DFT results

When SrWMnP2 [I-4m2, no. 119] is calculated with DFT-r2SCAN, the mean Bader charge (Sr) is 1.44 e, the mean Bader charge (W) is 0.62 e, the mean Bader charge (Mn) is 0.64 e and the mean Bader charge (P) is -1.34 e.
When Sr3Ir2Sb3 [Cmcm, no. 63] is calculated with r²SCAN+rVV10, the mean Bader charge (Sr) is 1.35 e, the mean Bader charge (Ir) is -1.36 e and the mean Bader charge (Sb) is -0.45 e.
When scandium diiodide [P6_3mc, no. 186] is calculated with r²SCAN+rVV10, the mean Bader charge (Sc) is 1.53 e and the mean Bader charge (I) is -0.77 e.
When Fe3CuSb12 [R-3] is calculated with DFT-r2SCAN, the mean Bader charge (Fe) is -0.05 e, the mean Bader charge (Cu) is -0.15 e and the mean Bader charge (Sb) is 0.03 e.
When Li2CoMn(PO4)2 [P21/m] is calculated with r²SCAN+U, the mean Bader charge (Li) is 0.91 e, the mean Bader charge (Co) is 1.48 e, the mean Bader charge (Mn) is 1.60 e, the mean Bader charge (P) is 3.86 e and the mean Bader charge (O) is -1.58 e.
We ran DFT-r2SCAN on MgOsF6 [R-3, no. 148] and found that its mean Bader charge (Mg) is 1.81 e, its mean Bader charge (Os) is 2.41 e and its mean Bader charge (F) is -0.70 e.
We ran DFT-r2SCAN on Pt3SnBi2 [Cmcm, no. 63] and found that its mean Bader charge (Pt) is -0.77 e, its mean Bader charge (Sn) is 0.93 e and its mean Bader charge (Bi) is 0.69 e.
When Pd12Ag5Au [C2/m, no. 12] is calculated with DFT-r2SCAN, the mean Bader charge (Pd) is -0.05 e, the mean Bader charge (Ag) is 0.15 e and the mean Bader charge (Au) is -0.18 e.
We ran DFT-r2SCAN on HfPtGe [Pnma, no. 62] and found that its mean Bader charge (Hf) is 1.70 e, its mean Bader charge (Pt) is -1.22 e and its mean Bader charge (Ge) is -0.48 e.
When Y2RuGe2 [C2/m, no. 12] is calculated with DFT-r2SCAN, the mean Bader charge (Y) is 1.61 e, the mean Bader charge (Ru) is -1.08 e and the mean Bader charge (Ge) is -1.07 e.
When Ag6GeO4(SeO4) [I4_1/amd, no. 141] is calculated with DFT-r2SCAN, the mean Bader charge (Ag) is 0.62 e, the mean Bader charge (Ge) is 2.40 e, the mean Bader charge (Se) is 2.91 e and the mean Bader charge (O) is -1.13 e.
We ran DFT-r2SCAN on CuIn5S8 [P-42m, no. 111] and found that its mean Bader charge (Cu) is 0.53 e, its mean Bader charge (In) is 1.32 e and its mean Bader charge (S) is -0.89 e.
When SrAgPaS4 [Imma, no. 74] is calculated with r²SCAN+rVV10, the mean Bader charge (Ag) is 0.46 e, the mean Bader charge (Sr) is 1.54 e, the mean Bader charge (Pa) is 2.35 e and the mean Bader charge (S) is -1.09 e.
We ran DFT-r2SCAN on K3ScSi2O7 [P6_3/mmc, no. 194] and found that its mean Bader charge (K) is 0.84 e, its mean Bader charge (Sc) is 2.18 e, its mean Bader charge (Si) is 3.31 e and its mean Bader charge (O) is -1.62 e.
We ran r²SCAN+rVV10 on LiBaTe2 [P4/nmm, no. 129] and found that its mean Bader charge (Li) is 0.87 e, its mean Bader charge (Ba) is 1.37 e and its mean Bader charge (Te) is -1.12 e.
We ran DFT-r2SCAN on Mg2VPt3Sb3 [Cc, no. 9] and found that its mean Bader charge (Mg) is 1.64 e, its mean Bader charge (V) is 1.30 e, its mean Bader charge (Pt) is -1.64 e and its mean Bader charge (Sb) is 0.11 e.
When Y11Ta5O28 [Pm, no. 6] is calculated with DFT-r2SCAN, the mean Bader charge (Y) is 2.25 e, the mean Bader charge (Ta) is 2.84 e and the mean Bader charge (O) is -1.39 e.
When TlAgSrF6 [P4_2nm, no. 102] is calculated with DFT-r2SCAN, the mean Bader charge (Tl) is 1.93 e, the mean Bader charge (Ag) is 0.82 e, the mean Bader charge (Sr) is 1.74 e and the mean Bader charge (F) is -0.75 e.
We ran DFT-r2SCAN on RhPt3Sn4 [P2/m] and found that its mean Bader charge (Rh) is -0.66 e, its mean Bader charge (Pt) is -0.94 e and its mean Bader charge (Sn) is 0.87 e.
We ran DFT-r2SCAN on Sc2HgTl [Fm-3m, no. 225] and found that its mean Bader charge (Sc) is 1.44 e, its mean Bader charge (Hg) is -1.45 e and its mean Bader charge (Tl) is -1.43 e.
When Dy3Zn11 [Immm, no. 71] is calculated with DFT-r2SCAN, the mean Bader charge (Dy) is 1.51 e and the mean Bader charge (Zn) is -0.41 e.
We ran DFT-r2SCAN on RaSrPdF6 [Aea2, no. 41] and found that its mean Bader charge (Ra) is 1.76 e, its mean Bader charge (Sr) is 1.75 e, its mean Bader charge (Pd) is 1.13 e and its mean Bader charge (F) is -0.77 e.
We ran DFT-r2SCAN on Ni2Pd5Cu [I4/mmm] and found that its mean Bader charge (Ni) is 0.36 e, its mean Bader charge (Pd) is -0.20 e and its mean Bader charge (Cu) is 0.28 e.
We ran DFT-r2SCAN on Sr2CoRhIn4 [Amm2, no. 38] and found that its mean Bader charge (Sr) is 1.34 e, its mean Bader charge (Co) is -0.55 e, its mean Bader charge (Rh) is -1.16 e and its mean Bader charge (In) is -0.24 e.
We ran r²SCAN+rVV10 on SnBiAs2 [R-3m, no. 166] and found that its mean Bader charge (Sn) is 0.75 e, its mean Bader charge (Bi) is 0.65 e and its mean Bader charge (As) is -0.70 e.
When Ta4NbRh [Cmmm, no. 65] is calculated with DFT-r2SCAN, the mean Bader charge (Ta) is 0.35 e, the mean Bader charge (Nb) is 0.09 e and the mean Bader charge (Rh) is -1.51 e.
When K2SbF6 [P4_2/mnm, no. 136] is calculated with DFT-r2SCAN, the mean Bader charge (K) is 0.91 e, the mean Bader charge (Sb) is 2.79 e and the mean Bader charge (F) is -0.77 e.
We ran DFT-r2SCAN on Sr2CaLaIr [P4/mmm] and found that its mean Bader charge (Sr) is 1.12 e, its mean Bader charge (Ca) is -0.57 e, its mean Bader charge (La) is 0.78 e and its mean Bader charge (Ir) is -2.46 e.
When ScMgSn2 [P4/mmm, no. 123] is calculated with DFT-r2SCAN, the mean Bader charge (Sc) is 1.38 e, the mean Bader charge (Mg) is 1.46 e and the mean Bader charge (Sn) is -1.42 e.
When LaY4Bi5 [Immm, no. 71] is calculated with r²SCAN+rVV10, the mean Bader charge (La) is 1.53 e, the mean Bader charge (Y) is 1.71 e and the mean Bader charge (Bi) is -1.67 e.
When BaAgSi [P2_13, no. 198] is calculated with DFT-r2SCAN, the mean Bader charge (Ba) is 1.24 e, the mean Bader charge (Ag) is -0.68 e and the mean Bader charge (Si) is -0.56 e.
We ran DFT-r2SCAN on MgFeIr6 [P4/mmm] and found that its mean Bader charge (Mg) is 1.65 e, its mean Bader charge (Fe) is 0.93 e and its mean Bader charge (Ir) is -0.43 e.